First-principles data

Calculations on the Al1 Ga2 O6 Sc1(001) surface (C2/c) (5.2 Å thick) with DFT (LDA) yield a CBM depth below vacuum of 4.7 eV. Calculations on the La1 Pd2 Zr1(110) surface (P4/mmm) (9.5 Å thick) with DFT-PBEsol yield a workfunction of 3.1 eV. Calculations on the In5 Sr1(10-10) surface (P6/mmm) (9.0 Å thick) with r²SCAN+SOC yield a workfunction of 3.9 eV. With DFT-r2SCAN, we obtain for O8 Sn3 Zr1 (I-42m) (remark: doubtful: the cell and its end members may not have kept one structure) an enthalpy of mixing ΔH_mix from the P42/nmc end members ZrO2 and SnO2 of -6.730 meV/atom. With PET-OMat-S (machine-learned potential), we obtain for Bi1 Co4 In4 Sb1 Sn2 (Pm) a Hill shear modulus of 32.93 GPa, an aggregate Young's modulus Y (VRH) of 86.94 GPa, a highest Γ-point phonon frequency of the simulation cell of 188.8 cm⁻¹, an enthalpy of mixing ΔH_mix from the R3m end members Co2In2SnSb and Co2In2SnBi of 0.254 meV/atom, a Poisson's ratio from the Hill-averaged bulk and shear moduli of 0.320 and a polycrystalline P-wave velocity of 3.810 km/s. With DFT-r2SCAN, we obtain for a neutral N vacancy (4-fold site) in ScAlN2 (Pmc21) (32-atom cell) (remark: doubtful: the moment doesn't fit the electron count, so bands are partly filled on this k-mesh) a total magnetic moment per cell of 0.852 μ_B and a maximum local spin moment of 0.158 μ_B. Calculations on Fe1 Ni3 Pt3 (R3m) with DFT-PBEsol yield a N(E) within ~0.2 eV of EF of 1.269 states/eV per atom, a spin polarization near the Fermi level of -56.38 % and a maximum local spin moment of 2.807 μ_B. Calculations on a neutral Ru antisite on the Ni site in Ba1 Ge2 Ni1 Ru1 (I-4m2) (25-atom supercell) with HISS yield a N(E) within ~0.4 eV of EF of 0.280 states/eV per atom. Calculations on Te replacing P (next to 2 P and 2 W) in P4 W1 (C2/c) (1/24 substitution) with DFT-r2SCAN yield a N(E) within ~0.4 eV of EF of 0.193 states/eV per atom. With DFT-r2SCAN, we obtain for Cd2 Mg4 S1 Se6 Te1 Zn2 (Cm) an average distance between S and its 4 nearest neighbours of 2.453 Å and an average distance between Te and its 4 nearest neighbours of 2.731 Å. With DFT-r2SCAN, we obtain for Bi replacing Al in NiAs-type AlAs (6.25% Bi-doped) a N(E) within ~0.4 eV of EF of 0.193 states/eV per atom. Calculations on a neutral vanadium antisite on the Nb site in Nb2 Pd9 V1 (P4/mmm) (24-atom simulation cell, with respect to the elemental phases) with DFT-PBEsol (remark: doubtful) yield an E_form of 0.2 eV. With DFT-r2SCAN, we obtain for La replacing Zr in S1 Zr1 (P4/nmm) (1/16 substitution) a ΔE_sub of -0.5 eV. With rVV10, we obtain for Br replacing I (site 2 of 4) in I3 Mo1 (Pmmn) (1/24 substitution) a ΔE_sub of -0.3 eV. With DFT-PBEsol, we obtain for Ag5 Bi2 Mg1 Se8 (I-4m2) (dopants on mutually distant sites) a N(E) within ~0.4 eV of EF of 0.508 states/eV per atom and an energy change ΔE on forming the pair from isolated defects of -0.024 eV. Calculations on Al1 Ga2 Hf2 (P4/mbm) with DFT-HSE06 yield a N(E) within ~0.4 eV of EF of 0.337 states/eV per atom. With r²SCAN+rVV10, we obtain for a sheet of Ca1 Cl4 Mn1 (P2/m) (1 monolayer) a net spin moment of 0.8 μ_B/atom. With r²SCAN-L, we obtain for the Mo1 Pd4 W1(101) surface (P4/mmm) (10.6 Å thick) a N(E) within ~0.2 eV of EF of 0.769 states/eV per atom. Calculations on Ga substituting for Al (site 3 of 3) in MnCo3Al2 (P-3m1) (1 in 12) with DFT-PBEsol yield a N(E) within ~0.4 eV of EF of 0.607 states/eV per atom, a spin polarization near the Fermi level of 55.80 %, a total magnetic moment per cell of 24.6 μ_B and a maximum local spin moment of 2.682 μ_B. With DFT (LDA), we obtain for a (11-20) film of BaAuGa2 (about 9 Å thick (on the ordered crystal's own axes), with In for the outermost Ga) a workfunction of 3.4 eV. Calculations on a neutral Se vacancy (site 3 of 4) in Hf3TaSe8 (P-3m1) (36-atom cell) with r²SCAN+D3(BJ) yield a N(E) within ~0.4 eV of EF of 0.391 states/eV per atom. Calculations on a neutral Ca antisite on the Mg site in Ca2 Cu1 Mg2 P3 (P6_3/mmc) (48-atom simulation cell, with respect to the elemental phases) with DFT (LDA) (remark: doubtful: it includes the strain energy of another functional's geometry) yield an E_form of -0.2 eV. Calculations on the neutral Rh vacancy in Al4 Ga1 Rh1 Sc1 (P4/mmm) (28-atom supercell) with DFT-r2SCAN yield an average outward displacement of the defect's nearest neighbors of -0.077 Å and a max. displacement of host atoms of 0.079 Å. Calculations on the N5 Zr4(001) surface (C2/m) (13.6 Å thick) with rMS-RPBEl (remark: doubtful: it includes the strain energy of another functional's geometry) yield an E_surf of 1.2 J m-2. Calculations on a neutral Al-on-Ni antisite in LaNi2Al3 (P6/mmm) (54-atom cell) with DFT-r2SCAN yield a N(E) within ~0.4 eV of EF of 0.571 states/eV per atom. With PET-OMat-S (machine-learned potential), we obtain for the neutral Al vacancy in Al1 Ca2 Ge1 P1 (P2_1/m) (30-atom simulation cell, with respect to the elemental phases) an E_form of 1.5 eV. With DFT-r2SCAN, we obtain for Ba3 Ca2 Mg2 Sr1 (Immm) a density of 2.794 g/cc, a ⟨dNN⟩ of 3.720 Å, an average distance between Sr and its 4 nearest neighbours of 4.175 Å and an average distance between Ca and its 4 nearest neighbours of 3.552 Å. With DFT-r2SCAN, we obtain for a (11-20) film of Al1 Co1 Ir2 (about 8 Å thick, with zinc in place of the outermost aluminum) a net spin moment of 0.5 μ_B/atom. With GW (G0W0@r²SCAN), we obtain for the neutral O vacancy in Cd2 Ga1 Na1 O4 (I-42m) (40-atom supercell) a calculated largest energy gap near the Fermi level of 2.652 eV and a calculated gap between the highest occupied and lowest unoccupied levels of 2.652 eV. Calculations on Ag8PdZnAl2 (I4mm) (far pair) with SCAN+rVV10 yield a N(E) within ~0.4 eV of EF of 0.297 states/eV per atom. With DFT-PBEsol, we obtain for TaMo11Ir4 (P1) (far pair) a N(E) within ~0.4 eV of EF of 1.034 states/eV per atom and an energy change ΔE on forming the pair from isolated defects of 0.005 eV. With MACE-MPA-0 (machine-learned potential), we obtain for MgAgCu2 (I-4m2) a Hill shear modulus of 21.70 GPa, an aggregate Young's modulus Y (VRH) of 60.00 GPa, a C11 of 93.51 GPa, a C12 of 88.85 GPa, a C13 of 74.78 GPa and a C33 of 102.5 GPa.